Calculated properties

With r2SCAN+rVV10, we obtain for GaScN$_{2}$ [R$\bar{3}$m] (+1% uniaxial strain along [0001]) a volume per atom of 10.4 Å3/atom.
With PET-OMat-S (machine-learned potential), we obtain for Ba$_{4}$N$_{2}$HBr [R$\bar{3}$m] (-0.75% biaxial strain in the (0001) plane) a volume per atom of 27.2 Å3/atom.
With PET-MAD-S 1.6 (machine-learned potential), we obtain for As2S5 [Fdd2] a volume per atom of 30.4 Å3/atom.
Calculations on Heusler GaRu$_{2}$V with TM yield a volume per atom of 13.3 Å3/atom.